DFT results

## tetragonal MgF<sub>2</sub>, oxygen substituting for fluorine
HSE06 hybrid DFT results
d<sub>NN</sub>(O–F) at q = +3: 1.37 Å
magnitude of the O displacement from its lattice site for defect charge +3: 1.71 Å